Compound & Symmetry & Theory & Remark & Result \\
\hline
YInTe2 & R3m & r2SCAN+rVV10 & - & elongation of the equilibrium shape 1 \\
Nb5Ge3C & P6_3/mcm & r2SCAN meta-GGA & - & elongation of the equilibrium shape 1; flatness of the equilibrium shape 1.06; share of the equilibrium shape on its main form of face 46.5 %; mean surface energy of the equilibrium shape 2.08 J/m²; formation energy of a 5 nm particle -0.358 eV per atom; sphericity of the equilibrium shape 0.96 \\
Ba2Zr5O9 & P4/mmm & r2SCAN meta-GGA & - & elongation of the equilibrium shape 1.05; flatness of the equilibrium shape 1; share of the equilibrium shape on its main form of face 32 %; mean surface energy of the equilibrium shape 1.18 J/m²; formation energy of a 5 nm particle -3.075 eV per atom; sphericity of the equilibrium shape 0.89 \\
SrAu2S2 & I41/amd & r2SCAN meta-GGA & with most of the surface rearranged & elongation of the equilibrium shape 1; flatness of the equilibrium shape 1.31; share of the equilibrium shape on its main form of face 58 %; mean surface energy of the equilibrium shape 0.48 J/m²; formation energy of a 5 nm particle -0.954 eV per atom; sphericity of the equilibrium shape 0.90 \\
Nb5Si3 & I4/mcm & r2SCAN+rVV10 & - & elongation of the equilibrium shape 1.02; flatness of the equilibrium shape 1; share of the equilibrium shape on its main form of face 43.9 %; mean surface energy of the equilibrium shape 2.74 J/m²; formation energy of a 5 nm particle -0.411 eV per atom; sphericity of the equilibrium shape 0.97 \\
La3Pd5Si & Imma & r2SCAN+rVV10 & - & elongation of the equilibrium shape 1.03; flatness of the equilibrium shape 1.06; share of the equilibrium shape on its main form of face 30 %; mean surface energy of the equilibrium shape 1.304 J/m²; formation energy of a 5 nm particle -0.693 eV per atom; sphericity of the equilibrium shape 0.95 \\
PmNiGa3 & I4mm & r2SCAN meta-GGA & - & elongation of the equilibrium shape 1.02; flatness of the equilibrium shape 1; mean surface energy of the equilibrium shape 1.31 J/m²; formation energy of a 5 nm particle -0.476 eV per atom; sphericity of the equilibrium shape 0.95; share of the equilibrium shape on {001} 9.1 % \\
Mg6CdIn & P-6m2 & r2SCAN meta-GGA & - & elongation of the equilibrium shape 1; flatness of the equilibrium shape 1.16; share of the equilibrium shape on its main form of face 43 %; mean surface energy of the equilibrium shape 0.63 J/m²; formation energy of a 5 nm particle 0.019 eV per atom; sphericity of the equilibrium shape 0.92 \\